{"formula": "NaTbSe2", "sg": "R-3m", "case": "at 300 K", "xc": "r2SCAN+rVV10", "ω at 50% κ_ph accumulation (100 nm grains) [cm^-1]": 71, "ω at 90% κ_ph accumulation (100 nm grains) [cm^-1]": 144}
{"formula": "YGaO3", "sg": "P63/mmc", "xc": "r²SCAN", "static dielectric constant ε_0": 19.3}
{"formula": "ZnV2O2F8", "sg": "P-1", "xc": "HSE", "electronic contribution to the dielectric constant": 2.40, "real part of the refractive index": 1.55, "double refraction": 0.027, "below-gap reflectance": 0.046, "clamped-ion polarisability [Å³ per formula unit]": 13.2}
{"formula": "SrZnF6", "sg": "P-1", "xc": "r2SCAN and HSE06", "centre of the most intense infrared absorption band [cm^-1]": 457, "integrated molar absorption coefficient of the strongest IR band [km/mol]": 302, "sum of infrared (IR) band intensities [km/mol]": 1336, "frequency of the highest polar LO mode [cm^-1]": 508}
{"formula": "α-pentatantalum trisilicide", "case": "at 300 K", "xc": "r²SCAN", "remark": "metallic, and in good metals electrons carry most of the heat; the lattice part leaves out scattering by electrons, so may be too high", "electronic contribution to the thermal conductivity at 300 K (Wiedemann–Franz law) [W/(m K)]": 9.9, "phonon thermal conductivity in the a direction inside one 100 nm grain [W/(m K)]": 6.0, "lattice thermal conductivity along the b axis within a single 100 nm grain [W/(m K)]": 6.0, "single-grain lattice thermal conductivity κ_l (c axis, 100 nm grain) [W/(m K)]": 7.1}
{"formula": "copper titanate (CuTiO3)", "sg": "P-1", "case": "at 300 K", "xc": "r²SCAN", "phonon thermal conductivity in the a direction inside one 100 nm grain [W/(m K)]": 6.4, "lattice thermal conductivity along the b axis within a single 100 nm grain [W/(m K)]": 6.4, "single-grain lattice thermal conductivity κ_l (c axis, 100 nm grain) [W/(m K)]": 6.6}
{"formula": "Mg5ZnO6", "sg": "C2/m", "xc": "r²SCAN", "⟨ħω_LO⟩ [meV]": 83}
{"formula": "CsPrMo2O8", "sg": "Pccm", "xc": "r²SCAN", "α_e": 7.30, "⟨ħω_LO⟩ [meV]": 37}
{"formula": "BaPb2BrF5", "sg": "P4/nmm", "case": "at 300 K", "xc": "r²SCAN", "κ-weighted median phonon group velocity for transport along the least conductive direction [km s⁻¹]": 1.0, "median lifetime of the phonons responsible for heat conduction along the hardest heat-flow direction [ps]": 7.8}
{"formula": "aluminum monoxycarbide (Al2CO)", "sg": "R-3m", "case": "at 300 K", "xc": "r²SCAN", "lattice thermal conductivity along the a axis [W/(m K)]": 15, "κ_lat (b axis) [W/(m K)]": 15, "κ_ph ∥ c [W/(m K)]": 18}
{"formula": "Li5NCl2", "sg": "R-3m", "case": "p-type carriers", "xc": "r2SCAN with spin–orbit coupling", "maximum S²σ/τ at 300 K [×10¹⁰ W/(m K² s)]": 12, "maximum S²σ/τ at 600 K [×10¹⁰ W/(m K² s)]": 23, "maximum S²σ/τ at 900 K [×10¹⁰ W/(m K² s)]": 33}
{"formula": "BaSrMgTeO6", "sg": "F-43m", "xc": "r²SCAN", "dE_g/dT at 300 K [meV/K]": -1.03, "ΔE_g(ZPR) [meV]": -541, "band gap renormalization at 300 K [meV]": -716, "change in band gap from 0 to 300 K [meV]": -175, "isotropic average of the electronic dielectric tensor": 3.60}
{"formula": "ErNi2P2", "sg": "I4/mmm", "xc": "r²SCAN", "phonon energy ħω below which 50% of the resistivity ρ(77 K) arises [meV]": 17}
{"formula": "Y2Cu(SO4)2(TeO3)2", "sg": "P-1", "xc": "r2SCAN and HSE06", "frequency of the highest polar LO mode [cm^-1]": 1252}
{"formula": "AlPSe", "sg": "C2/m", "case": "at 600 K", "xc": "r2SCAN+rVV10", "phonon thermal conductivity in the a direction inside one 100 nm grain [W/(m K)]": 0.84, "lattice thermal conductivity along the b axis within a single 100 nm grain [W/(m K)]": 8.5, "single-grain lattice thermal conductivity κ_l (c axis, 100 nm grain) [W/(m K)]": 2.4}
{"formula": "NbRhGe", "sg": "F-43m", "xc": "r²SCAN", "maximum longitudinal piezoelectric coefficient e_33* [C/m²]": 0.14, "maximum longitudinal piezoelectric strain coefficient [pC/N]": 0.7, "largest shear piezoelectric modulus d [pC/N]": 1.3, "unsigned hydrostatic piezo coefficient d_h [pC/N]": 0.0, "piezoelectric voltage constant g_33 maximized over crystal orientation [mV m/N]": 2.8, "square of the maximum thickness-mode electromechanical coupling factor [%]": 0.0}